At the ωB97M-V//PBE0-D3(BJ) level, the gas-phase reaction B(SiH3)Cl2 → BCl2 + SiH3 (remark: not checked against measurements) shows a BDE_298 of 365.9 kJ mol⁻¹, a reaction Gibbs energy, Δ_rG, at T = 298 K and p = 1 bar of 323 kJ mol⁻¹, a reaction Gibbs energy, Δ_rG, at T = 500 K and p = 1 bar of 293 kJ mol⁻¹ and a reaction Gibbs energy, Δ_rG, at T = 700 K and p = 1 bar of 263 kJ mol⁻¹.

At the harmonic transition-state theory on optB88-vdW//rev-vdW-DF2 level, CO* dissociation to C* and O* on the Ru(10-15) surface in the presence of preadsorbed oxygen (14.8 atoms/nm²) (supercell area of 1.35 nm²) (remark: the same calculation in rev-vdW-DF2 missed its lab check on clean surfaces' barriers; the surface itself rearranges; the layer rearranges into a higher form than its reference, and a lower one may exist; the barrier may be too high, as the path starts above the reactants' lowest state; the search may have missed a lower arrangement of the layer) shows a log10 of the reverse rate constant in s⁻¹ at 300 °C, per site at unit coverages of 6.1.

At the B2GP-PLYP-D3(BJ)//ωB97X-D3(BJ) level, gas-phase CH₂FCF₃ fragmenting into CF₃CH₂ and atomic fluorine (parent molecule: 1,1,1,2-tetrafluoroethane) (remark: not checked against measurements) shows a BDE(0 K) of 4.61 eV.

At the r2SCAN level, an In atom (neighbours O at 2.09, 2.09, 2.13 and 2.13 Å; nearest metal Zn at 3.16 Å; 1.95 Å from the defect) at an O vacancy (charge +1; the missing O was bonded to 2 In and 1 Ga; nearest metals Ga at 1.7 Å, In at 2.0 Å, In at 2.3 Å, Ga at 3.3 Å and Zn at 3.8 Å) in InGaZnO₄ in a low-density amorphous state at 4.75 g/cm³ (remark: not checked against measurements; a learned potential made the glass; this method's Ga and In couplings were 30 to 70% too small in two measured radicals; the isotropic part lacks core polarization; this form is never the stable one in HSE06) shows an isotropic part of the ¹¹⁵In hyperfine tensor of 1149 MHz, a weakest principal hyperfine coupling to the indium-115 nucleus of 1104 MHz, a middle eigenvalue of the In-115 hyperfine matrix (ordered by magnitude) of 1112 MHz and a largest-magnitude principal value of the ¹¹⁵In hyperfine tensor of 1232 MHz.

According to r2SCAN on r2SCAN+rVV10 geometries, a surface Ru atom (bonded to 6 Al and 4 Ru, and to N of the adsorbate; level with the adsorbate-free surface's top heavy atom; one of 2 alike) beside reacted NF3 (split into N (on Al and Ru) and 3 × F (on Al and Ru)) on RuAl(110) (clean surface) (surface coverage 1.00 nm⁻²) (remark: other products may be lower) has a ground-state Bader charge of Ru of -1.07 e and a final-state Bader charge of Ru, including the core-hole charge of -1.07 e.

According to a collision-limit estimate on ωB97M-V//PBE0-D3(BJ), the gas-phase reaction SbCl3(NMe3) → SbCl3 + NMe3 (remark: not checked against measurements) has an upper-limit estimate of log10(k_∞ / s⁻¹) at T = 200 °C of 11.6 and an upper-limit estimate of log10(k_∞ / s⁻¹) at T = 300 °C of 12.7.

According to PBE0-D3(BJ)//ωB97X-D3(BJ), the gas-phase dissociative ionization e⁻ + GeH2(tBu) → GeH(tBu)⁺ + H + 2 e⁻ (remark: not checked against measurements) has a reaction threshold energy from thermochemistry at 0 K of 10.04 eV.

At the BEEF-vdW on rescaled rev-vdW-DF2 geometries level, substitutional Mn at a site 2.1 Å below the Cu(111) surface (remark: the same calculation in rev-vdW-DF2 missed its lab check on pure metals) shows a substitutional formation energy referenced to a free Mn atom and solid Cu of -2.95 eV and a segregation energy relative to the equivalent site 4.1 Å below the surface (negative if this site is favored) of 0.03 eV.

At the HSE06 level, interstitial C in ferroelectric LiTaO₃ [R3c, #161] (chemical potentials referenced to the elemental phases) (remark: a lower state may be missing; not checked against measurements) shows a formation energy (E_F = E_g/2) of 0.94 eV, a favoured charge state with the Fermi energy at the middle of the band gap of 4 e, a ΔE_f(q = +4) with the Fermi energy at the VBM of -10.04 eV, a ΔE_f(q = +2) with the Fermi energy at the VBM of -2.33 eV, a ΔE_f(q = 0) with the Fermi energy at the VBM of 5.49 eV and a ΔE_f(q = -1) with the Fermi energy at the VBM of 9.80 eV.

At the optB88-vdW//rev-vdW-DF2 level, H atom transfer from adsorbed TiHBr₃ to the Al-terminated Al₃Ti(110) surface, leaving TiBr₃* (remark: the same calculation in rev-vdW-DF2 missed its lab check) shows a forward activation barrier from the adsorbed reactant of 0.75 eV.

According to r2SCAN on r2SCAN+rVV10 geometries, a vacancy of O at the 180° domain wall on (100) in polar orthorhombic (Pca21) HfO2 (with the tetragonal pattern reversed and the polar layers in register, charge 0, defect at (0.25, 0.75, 0.25) of the non-polar parent's cell, 3-fold O site, one defect per 51 Å² of wall) (remark: not checked against measurements) has an absolute domain-to-domain energy difference of the defect of 0.000 eV.

According to PBE0-D3(BJ), the gas-phase reaction Te(OEt)2 + NH3 → Te(NH2)(OEt) + EtOH (remark: not checked against measurements) has a reaction enthalpy at 298 K of 6.3 kJ mol⁻¹ and a ΔS of reaction at T = 298 K and p = 1 bar of 36 J/(mol K).